Simulation summary

Compound & Space group & Functional & Result \\
\hline
BaSr₃Ga & Pm3̄m & r²SCAN & per-atom electron population of the occupied Ba(5p) states 6.0; barycentre of the filled part of the Ba 5p band referenced to the Fermi energy -15.08 eV; per-atom electron population of the occupied Ga(4s) states 1.7; barycentre of the filled part of the Ga 4s band referenced to the Fermi energy -5.72 eV; per-atom electron population of the occupied Ga(4p) states 3.6; barycentre of the filled part of the Ga 4p band referenced to the Fermi energy -0.91 eV \\
SrMnGa2Ge & P4/mmm & r²SCAN & per-atom electron population of the occupied Ge(4s) states 1.5; barycentre of the filled part of the Ge 4s band referenced to the Fermi energy -8.83 eV; per-atom electron population of the occupied Ge(4p) states 3.0; barycentre of the filled part of the Ge 4p band referenced to the Fermi energy -2.93 eV \\
FrBaTaS₄ & P2₁/m & r2SCAN+rVV10 & per-atom electron population of the occupied Ba(5p) states 6.0; centroid of the occupied Ba 5p PDOS (E_VBM = 0) -11.98 eV; per-atom electron population of the occupied Ta(5d) states 3.7; per-atom electron population of the occupied S(3p) states 4.8; centroid of the occupied S 3p PDOS (E_VBM = 0) -1.61 eV \\
Na4CrTi3S8 & R3m & r²SCAN & per-atom electron population of the occupied Cr(3d) states 4.7; centroid of the occupied Cr 3d PDOS (E_VBM = 0) -3.34 eV; per-atom electron population of the occupied Ti(3d) states 2.7; centroid of the occupied Ti 3d PDOS (E_VBM = 0) -2.80 eV; per-atom electron population of the occupied S(3p) states 4.9; centroid of the occupied S 3p PDOS (E_VBM = 0) -3.76 eV \\
Ti₂TaZnC & P4/mmm & r²SCAN & per-atom electron population of the occupied C(2p) states 3.4; barycentre of the filled part of the C 2p band referenced to the Fermi energy -4.22 eV \\
C₅H₉LiO₂ & P2₁/c & r2SCAN+rVV10 & per-atom electron population of the occupied H(1s) states 0.7; centroid of the occupied H 1s PDOS (E_VBM = 0) -3.90 eV; per-atom electron population of the occupied C(2p) states 2.9; centroid of the occupied C 2p PDOS (E_VBM = 0) -3.73 eV; per-atom electron population of the occupied O(2p) states 4.8; centroid of the occupied O 2p PDOS (E_VBM = 0) -2.45 eV \\
Sr2Pt3InSi4 & P-4m2 & r²SCAN & per-atom electron population of the occupied Si(3p) states 3.0; barycentre of the filled part of the Si 3p band referenced to the Fermi energy -3.49 eV \\
Ba₂NiRhIn₄ & Amm2 & r²SCAN & per-atom electron population of the occupied Ba(5p) states 5.9; barycentre of the filled part of the Ba 5p band referenced to the Fermi energy -13.77 eV; per-atom electron population of the occupied Ni(3d) states 9.0; barycentre of the filled part of the Ni 3d band referenced to the Fermi energy -1.41 eV; per-atom electron population of the occupied Rh(4d) states 8.6; barycentre of the filled part of the Rh 4d band referenced to the Fermi energy -1.92 eV \\
Ti₂AgC & P6₃/mmc & r²SCAN & per-atom electron population of the occupied Ti(3d) states 2.8; barycentre of the filled part of the Ti 3d band referenced to the Fermi energy -2.25 eV; per-atom electron population of the occupied Ag(4d) states 9.8; barycentre of the filled part of the Ag 4d band referenced to the Fermi energy -4.89 eV; per-atom electron population of the occupied C(2p) states 3.4; barycentre of the filled part of the C 2p band referenced to the Fermi energy -3.57 eV \\
C₁₄H₁₀ClN₃O₄ & P1̄ & r2SCAN+rVV10 & per-atom electron population of the occupied N(2p) states 3.1; centroid of the occupied N 2p PDOS (E_VBM = 0) -6.85 eV; per-atom electron population of the occupied Cl(3p) states 5.1; centroid of the occupied Cl 3p PDOS (E_VBM = 0) -3.23 eV \\
LaAgAu₂ & Fm3̄m & r²SCAN & per-atom electron population of the occupied La(5d) states 2.4; barycentre of the filled part of the La 5d band referenced to the Fermi energy -3.10 eV; per-atom electron population of the occupied La(4f) states 0.2; barycentre of the filled part of the La 4f band referenced to the Fermi energy -3.02 eV; per-atom electron population of the occupied Ag(4d) states 9.8; barycentre of the filled part of the Ag 4d band referenced to the Fermi energy -4.61 eV \\
Fr₂CuMoCl₆ & Fm3̄m & r2SCAN+U+rVV10 & per-atom electron population of the occupied Cu(3d) states 9.8; centroid of the occupied Cu 3d PDOS (E_VBM = 0) -0.50 eV; per-atom electron population of the occupied Mo(4d) states 4.5; centroid of the occupied Mo 4d PDOS (E_VBM = 0) -3.58 eV; per-atom electron population of the occupied Cl(3p) states 5.6; centroid of the occupied Cl 3p PDOS (E_VBM = 0) -3.34 eV \\
HfVCu2Ge4 & P4mm & r²SCAN & per-atom electron population of the occupied Ge(4s) states 1.4; barycentre of the filled part of the Ge 4s band referenced to the Fermi energy -9.15 eV; per-atom electron population of the occupied Ge(4p) states 2.9; barycentre of the filled part of the Ge 4p band referenced to the Fermi energy -3.86 eV \\
Cr₉FeB₆ & I4/m & r²SCAN & per-atom electron population of the occupied Cr(3d) states 5.1; barycentre of the filled part of the Cr 3d band referenced to the Fermi energy -2.74 eV; per-atom electron population of the occupied Fe(3d) states 6.7; barycentre of the filled part of the Fe 3d band referenced to the Fermi energy -2.99 eV; per-atom electron population of the occupied B(2p) states 2.6; barycentre of the filled part of the B 2p band referenced to the Fermi energy -4.46 eV \\
KAmSiSe₄ & P2₁ & r2SCAN+rVV10 & per-atom electron population of the occupied Se(4p) states 4.6; centroid of the occupied Se 4p PDOS (E_VBM = 0) -2.19 eV \\
C₁₂H₁₅NO₄S & P1̄ & r2SCAN+rVV10 & per-atom electron population of the occupied N(2p) states 3.9; centroid of the occupied N 2p PDOS (E_VBM = 0) -5.32 eV; per-atom electron population of the occupied S(3p) states 1.5; centroid of the occupied S 3p PDOS (E_VBM = 0) -7.33 eV \\